According to r2SCAN shifted to the HSE06 gap, BaAg2Nb2O7 [Imm2] has a direct absorption onset at α = 1 μm⁻¹ of 3.16 eV, a calculated absorption threshold measured from the band-gap energy of 0.24 eV, a direct absorption onset at α = 10 μm⁻¹ of 4.14 eV, a direct optical absorption coefficient α at λ = 589 nm of 0.00 per μm and a η_max of an ideal 0.5 μm thick solar cell (direct transitions only) of 3.7 %.

According to r2SCAN shifted to the HSE06 gap, ZnCr2O7 [P21] has a direct absorption onset at α = 1 μm⁻¹ of 3.84 eV, a calculated absorption threshold measured from the band-gap energy of 0.10 eV, a direct absorption onset at α = 10 μm⁻¹ of 3.98 eV, a direct optical absorption coefficient α at λ = 589 nm of 0.00 per μm and a η_max of an ideal 0.5 μm thick solar cell (direct transitions only) of 0.2 %.

At the r2SCAN+rVV10 shifted to the HSE06 gap level, CaPaCl6 [R-3] shows a direct absorption onset at α = 1 μm⁻¹ of 4.74 eV, a calculated absorption threshold measured from the band-gap energy of 1.39 eV, a direct absorption onset at α = 10 μm⁻¹ of 6.49 eV, a direct optical absorption coefficient α at λ = 589 nm of 0.00 per μm and a η_max of an ideal 0.5 μm thick solar cell (direct transitions only) of 0.3 %.

At the r2SCAN shifted to the HSE06 gap level, Na3ScCl6 [P21/c] shows a direct absorption onset at α = 1 μm⁻¹ of 5.68 eV, a calculated absorption threshold measured from the band-gap energy of 0.05 eV, a direct absorption onset at α = 10 μm⁻¹ of 5.76 eV, a direct optical absorption coefficient α at λ = 589 nm of 0.00 per μm and a η_max of an ideal 0.5 μm thick solar cell (direct transitions only) of 0.0 %.

At the r2SCAN+U shifted to the HSE06 gap level, Ni1 O4 S1 [No. 63] shows a direct absorption onset at α = 1 μm⁻¹ of 5.39 eV, a calculated absorption threshold measured from the band-gap energy of 0.37 eV, a direct absorption onset at α = 10 μm⁻¹ of 5.87 eV, a direct optical absorption coefficient α at λ = 589 nm of 0.00 per μm and a η_max of an ideal 0.5 μm thick solar cell (direct transitions only) of 0.0 %.

According to r2SCAN shifted to the HSE06 gap + SOC, CaHI2 [C2/m] has a direct absorption onset at α = 1 μm⁻¹ of 5.16 eV, a calculated absorption threshold measured from the band-gap energy of 0.50 eV, a direct absorption onset at α = 10 μm⁻¹ of 5.30 eV, a direct optical absorption coefficient α at λ = 589 nm of 0.00 per μm and a η_max of an ideal 0.5 μm thick solar cell (direct transitions only) of 0.0 %.

According to r2SCAN shifted to the HSE06 gap, Al1 Ca2 O6 Ta1 [No. 12] has a direct absorption onset at α = 1 μm⁻¹ of 5.93 eV, a calculated absorption threshold measured from the band-gap energy of 0.41 eV, a direct absorption onset at α = 10 μm⁻¹ of 6.20 eV, a direct optical absorption coefficient α at λ = 589 nm of 0.00 per μm and a η_max of an ideal 0.5 μm thick solar cell (direct transitions only) of 0.0 %.

At the r2SCAN+rVV10 shifted to the HSE06 gap level, C4H6N6O [Cc] shows a direct absorption onset at α = 1 μm⁻¹ of 5.38 eV, a calculated absorption threshold measured from the band-gap energy of 0.00 eV, a direct absorption onset at α = 10 μm⁻¹ of 5.41 eV, a direct optical absorption coefficient α at λ = 589 nm of 0.00 per μm and a η_max of an ideal 0.5 μm thick solar cell (direct transitions only) of 0.0 %.

At the r2SCAN shifted to the HSE06 gap level, Ba1 O8 P2 Sn1 [No. 147] shows a direct absorption onset at α = 1 μm⁻¹ of 6.61 eV, a calculated absorption threshold measured from the band-gap energy of 0.65 eV, a direct absorption onset at α = 10 μm⁻¹ of 7.12 eV, a direct optical absorption coefficient α at λ = 589 nm of 0.00 per μm and a η_max of an ideal 0.5 μm thick solar cell (direct transitions only) of 0.0 %.

According to r2SCAN shifted to the HSE06 gap, CsK2SbF6 [R3] has a direct absorption onset at α = 1 μm⁻¹ of 5.81 eV, a calculated absorption threshold measured from the band-gap energy of 0.01 eV, a direct absorption onset at α = 10 μm⁻¹ of 6.01 eV, a direct optical absorption coefficient α at λ = 589 nm of 0.00 per μm and a η_max of an ideal 0.5 μm thick solar cell (direct transitions only) of 0.0 %.

At the r2SCAN shifted to the HSE06 gap level, F7 Hg3 K1 [No. 12] shows a direct absorption onset at α = 1 μm⁻¹ of 3.70 eV, a calculated absorption threshold measured from the band-gap energy of 0.77 eV, a direct absorption onset at α = 10 μm⁻¹ of 4.82 eV, a direct optical absorption coefficient α at λ = 589 nm of 0.00 per μm and a η_max of an ideal 0.5 μm thick solar cell (direct transitions only) of 1.2 %.

According to r2SCAN shifted to the HSE06 gap, Ca1 Mg1 Np2 O8 [No. 65] has a direct absorption onset at α = 1 μm⁻¹ of 4.12 eV, a calculated absorption threshold measured from the band-gap energy of 0.89 eV, a direct absorption onset at α = 10 μm⁻¹ of 4.23 eV, a direct optical absorption coefficient α at λ = 589 nm of 0.00 per μm and a η_max of an ideal 0.5 μm thick solar cell (direct transitions only) of 0.4 %.

At the r2SCAN shifted to the HSE06 gap level, Ag1 Al3 Cs2 F12 [No. 166] shows a direct absorption onset at α = 1 μm⁻¹ of 8.30 eV, a calculated absorption threshold measured from the band-gap energy of 2.51 eV, a direct absorption onset at α = 10 μm⁻¹ of 9.07 eV, a direct optical absorption coefficient α at λ = 589 nm of 0.00 per μm and a η_max of an ideal 0.5 μm thick solar cell (direct transitions only) of 0.0 %.

According to r2SCAN+U+rVV10 shifted to the HSE06 gap, Cl7 Mn2 Tl3 [No. 139] has a direct absorption onset at α = 1 μm⁻¹ of 4.91 eV, a calculated absorption threshold measured from the band-gap energy of 0.24 eV, a direct absorption onset at α = 10 μm⁻¹ of 5.29 eV, a direct optical absorption coefficient α at λ = 589 nm of 0.00 per μm and a η_max of an ideal 0.5 μm thick solar cell (direct transitions only) of 0.0 %.

According to r2SCAN+rVV10 shifted to the HSE06 gap, Gd1 I6 K1 Na2 [No. 5] has a direct absorption onset at α = 1 μm⁻¹ of 4.39 eV, a calculated absorption threshold measured from the band-gap energy of 0.26 eV, a direct absorption onset at α = 10 μm⁻¹ of 5.33 eV, a direct optical absorption coefficient α at λ = 589 nm of 0.00 per μm and a η_max of an ideal 0.5 μm thick solar cell (direct transitions only) of 0.0 %.

At the r2SCAN shifted to the HSE06 gap + SOC level, Ga1 O5 Pa1 Sr1 [No. 15] shows a direct absorption onset at α = 1 μm⁻¹ of 5.42 eV, a calculated absorption threshold measured from the band-gap energy of 0.30 eV, a direct absorption onset at α = 10 μm⁻¹ of 6.13 eV, a direct optical absorption coefficient α at λ = 589 nm of 0.00 per μm and a η_max of an ideal 0.5 μm thick solar cell (direct transitions only) of 0.0 %.

At the r2SCAN shifted to the HSE06 gap level, B1 Cd1 H1 O3 [No. 14] shows a direct absorption onset at α = 1 μm⁻¹ of 5.46 eV, a calculated absorption threshold measured from the band-gap energy of 0.87 eV, a direct absorption onset at α = 10 μm⁻¹ of 6.28 eV, a direct optical absorption coefficient α at λ = 589 nm of 0.00 per μm and a η_max of an ideal 0.5 μm thick solar cell (direct transitions only) of 0.0 %.

At the r2SCAN shifted to the HSE06 gap level, Am1 Ba1 F5 [No. 15] shows a direct absorption onset at α = 1 μm⁻¹ of 3.84 eV, a calculated absorption threshold measured from the band-gap energy of 0.05 eV, a direct absorption onset at α = 10 μm⁻¹ of 7.61 eV, a direct optical absorption coefficient α at λ = 589 nm of 0.00 per μm and a η_max of an ideal 0.5 μm thick solar cell (direct transitions only) of 0.2 %.

According to r2SCAN shifted to the HSE06 gap, Ba1 Mo2 O11 Se2 [No. 36] has a direct absorption onset at α = 1 μm⁻¹ of 4.04 eV, a calculated absorption threshold measured from the band-gap energy of 0.16 eV, a direct absorption onset at α = 10 μm⁻¹ of 4.33 eV, a direct optical absorption coefficient α at λ = 589 nm of 0.00 per μm and a η_max of an ideal 0.5 μm thick solar cell (direct transitions only) of 0.0 %.

According to r2SCAN+U shifted to the HSE06 gap, TlBa2Cr2F11 [I4/mmm] has a direct absorption onset at α = 1 μm⁻¹ of 6.00 eV, a calculated absorption threshold measured from the band-gap energy of 0.11 eV, a direct absorption onset at α = 10 μm⁻¹ of 6.83 eV, a direct optical absorption coefficient α at λ = 589 nm of 0.00 per μm and a η_max of an ideal 0.5 μm thick solar cell (direct transitions only) of 0.0 %.

According to r2SCAN shifted to the HSE06 gap, LiCmTi2O6 [No. 26] has a direct absorption onset at α = 1 μm⁻¹ of 4.36 eV, a calculated absorption threshold measured from the band-gap energy of 0.17 eV, a direct absorption onset at α = 10 μm⁻¹ of 4.53 eV, a direct optical absorption coefficient α at λ = 589 nm of 0.00 per μm and a η_max of an ideal 0.5 μm thick solar cell (direct transitions only) of 0.0 %.

According to r2SCAN+rVV10 shifted to the HSE06 gap, Bi1 Br6 Pb1 Rb1 [No. 163] has a direct absorption onset at α = 1 μm⁻¹ of 4.06 eV, a calculated absorption threshold measured from the band-gap energy of 0.21 eV, a direct absorption onset at α = 10 μm⁻¹ of 4.38 eV, a direct optical absorption coefficient α at λ = 589 nm of 0.00 per μm and a η_max of an ideal 0.5 μm thick solar cell (direct transitions only) of 0.0 %.

According to r2SCAN+rVV10 shifted to the HSE06 gap, C2H6N4O [No. 14] has a direct absorption onset at α = 1 μm⁻¹ of 6.17 eV, a calculated absorption threshold measured from the band-gap energy of 0.12 eV, a direct absorption onset at α = 10 μm⁻¹ of 6.26 eV, a direct optical absorption coefficient α at λ = 589 nm of 0.00 per μm and a η_max of an ideal 0.5 μm thick solar cell (direct transitions only) of 0.0 %.

At the r2SCAN shifted to the HSE06 gap level, Na3Cd2PaS6 [C2/m] shows a direct absorption onset at α = 1 μm⁻¹ of 3.17 eV, a calculated absorption threshold measured from the band-gap energy of 0.15 eV, a direct absorption onset at α = 10 μm⁻¹ of 3.39 eV, a direct optical absorption coefficient α at λ = 589 nm of 0.00 per μm and a η_max of an ideal 0.5 μm thick solar cell (direct transitions only) of 2.8 %.

According to r2SCAN+rVV10 shifted to the HSE06 gap, C10H10Br2Cl6N2Sn [No. 14] has a direct absorption onset at α = 1 μm⁻¹ of 4.35 eV, a calculated absorption threshold measured from the band-gap energy of 0.14 eV, a direct absorption onset at α = 10 μm⁻¹ of 4.57 eV, a direct optical absorption coefficient α at λ = 589 nm of 0.00 per μm and a η_max of an ideal 0.5 μm thick solar cell (direct transitions only) of 0.0 %.

According to r2SCAN shifted to the HSE06 gap, As2 Mo1 O9 Rb2 [No. 2] has a direct absorption onset at α = 1 μm⁻¹ of 4.35 eV, a calculated absorption threshold measured from the band-gap energy of 0.03 eV, a direct absorption onset at α = 10 μm⁻¹ of 4.70 eV, a direct optical absorption coefficient α at λ = 589 nm of 0.00 per μm and a η_max of an ideal 0.5 μm thick solar cell (direct transitions only) of 0.0 %.

At the r2SCAN shifted to the HSE06 gap + SOC level, Ag1 Bi1 F6 Rb2 [No. 14] shows a direct absorption onset at α = 1 μm⁻¹ of 4.38 eV, a calculated absorption threshold measured from the band-gap energy of 0.41 eV, a direct absorption onset at α = 10 μm⁻¹ of 4.48 eV, a direct optical absorption coefficient α at λ = 589 nm of 0.00 per μm and a η_max of an ideal 0.5 μm thick solar cell (direct transitions only) of 0.0 %.

At the r2SCAN+rVV10 shifted to the HSE06 gap level, CsRbAl2Br8 [R-3] shows a direct absorption onset at α = 1 μm⁻¹ of 5.92 eV, a calculated absorption threshold measured from the band-gap energy of 0.23 eV, a direct absorption onset at α = 10 μm⁻¹ of 6.57 eV, a direct optical absorption coefficient α at λ = 589 nm of 0.00 per μm and a η_max of an ideal 0.5 μm thick solar cell (direct transitions only) of 0.0 %.

At the r2SCAN shifted to the HSE06 gap level, O7 V1 Y3 [No. 20] shows a direct absorption onset at α = 1 μm⁻¹ of 3.14 eV, a calculated absorption threshold measured from the band-gap energy of 0.21 eV, a direct absorption onset at α = 10 μm⁻¹ of 3.39 eV, a direct optical absorption coefficient α at λ = 589 nm of 0.00 per μm and a η_max of an ideal 0.5 μm thick solar cell (direct transitions only) of 3.2 %.

According to r2SCAN shifted to the HSE06 gap, Ac2SeF4 [R-3m] has a direct absorption onset at α = 1 μm⁻¹ of 4.76 eV, a calculated absorption threshold measured from the band-gap energy of 0.02 eV, a direct absorption onset at α = 10 μm⁻¹ of 5.33 eV, a direct optical absorption coefficient α at λ = 589 nm of 0.00 per μm and a η_max of an ideal 0.5 μm thick solar cell (direct transitions only) of 0.0 %.

According to r2SCAN shifted to the HSE06 gap, Cs2 Mo3 O12 Th1 [No. 58] has a direct absorption onset at α = 1 μm⁻¹ of 5.10 eV, a calculated absorption threshold measured from the band-gap energy of 0.03 eV, a direct absorption onset at α = 10 μm⁻¹ of 5.44 eV, a direct optical absorption coefficient α at λ = 589 nm of 0.00 per μm and a η_max of an ideal 0.5 μm thick solar cell (direct transitions only) of 0.0 %.

According to r2SCAN+rVV10 shifted to the HSE06 gap, C4H11N9O8 [No. 2] has a direct absorption onset at α = 1 μm⁻¹ of 3.25 eV, a calculated absorption threshold measured from the band-gap energy of 0.06 eV, a direct absorption onset at α = 10 μm⁻¹ of 3.43 eV, a direct optical absorption coefficient α at λ = 589 nm of 0.00 per μm and a η_max of an ideal 0.5 μm thick solar cell (direct transitions only) of 1.6 %.